Simulation summary

When the step running along the [001] direction on the (110) facet of cubic Ir (Fm-3m) (vicinal model: unreconstructed (210), single-height steps, terrace width = 4.1 Å) is calculated with r2SCAN+rVV10 on rescaled PBEsol geometries (remark: this method missed its lab check), the E_step per period along the step is 385 meV and the step energy per unit length is 100.1 meV/Å. When the loosely packed step along the [1-100] direction on the (0001) facet of hexagonal Ti (P6_3/mmc) (unreconstructed monolayer-high steps modeled by a (11-29) vicinal slab with 6.5 Å terraces, mean value for the two steps that alternate) is calculated with r2SCAN+rVV10 on rescaled PBEsol geometries (remark: this method missed its lab check; run without spin, though a magnetic state lies lower), the E_step per period along the step is 492 meV and the step energy per unit length is 97.0 meV/Å. We ran LDA on rescaled PBEsol geometries on the open step along [11-2] on the (111) surface of NiSi2 (fluorite structure, unreconstructed, terrace ending in a whole Si-Ni-Si layer, one layer high, from the vicinal (375) surface with terraces 9.5 Å wide, lowest-energy edge termination in PBEsol at midway chemical potentials, whose least coordinated atom is Si with 5 neighbours, with 1 more Si atom per period than the crystal and its terraces would have) (remark: the same calculation in r2SCAN+rVV10 missed its lab check) and found that its formation energy per step period at the center of the chemical potential range bounded by the pure elements is 1226 meV, its ledge energy per unit length at the centre of the chemical potential window set by the pure elements is 186.6 meV/Å, its E_step per period (Ni-rich, μ_Ni = μ of pure Ni) is 1571 meV and its E_step per period (Si-rich, μ_Si = μ of pure Si) is 880 meV. We ran LDA on rescaled PBEsol geometries on the open step along [11-2] on the Ti-terminated (111) surface of cubic TiN (Fm-3m) (unreconstructed, step height one layer, (7 11 9) vicinal with 13.4 Å terraces, runner-up edge termination by PBEsol energy (chemical potentials midway between pure-element limits), minimum-coordination atom Ti with 2 neighbours, stoichiometric step) (remark: the same calculation in r2SCAN+rVV10 missed its lab check; the unreconstructed terrace may be unstable against steps) and found that its E_step per period along the step is 768 meV and its step energy per unit length is 150.0 meV/Å. When the step running along the [0001] direction on the (10-10) facet of hexagonal Co (P6_3/mmc) ((4-1-30) vicinal slab, no reconstruction, step height 1 layer, terrace width 8.6 Å, short first interlayer spacing on the terrace, second-lowest-energy step-edge termination (PBEsol), minimum coordination number 5 at Co) is calculated with RPBE on rescaled PBEsol geometries (remark: the same calculation in r2SCAN+rVV10 missed its lab check), the E_step per period along the step is 906 meV and the step energy per unit length is 222.8 meV/Å. When the step along [0-11] (that of faces tilted towards (100)) on the (211) surface of W (Im-3m) (unreconstructed, one layer high, from the vicinal (411) surface with terraces 4.6 Å wide) is calculated with LDA on rescaled PBEsol geometries (remark: the same calculation in r2SCAN+rVV10 missed its lab check; depends on the convention for the terraces' area, here their perpendicular projection), the E_step per period along the step is 594 meV and the step energy per unit length is 133.7 meV/Å. We ran PBEsol on the A-type step on the (111) surface of cubic Ni (Fm-3m) (vicinal model: unreconstructed (223), single-height steps, terrace width = 9.9 Å) (remark: the same calculation in r2SCAN+rVV10 missed its lab check) and found that its E_step per period along the step is 444 meV and its step energy per unit length is 181.5 meV/Å.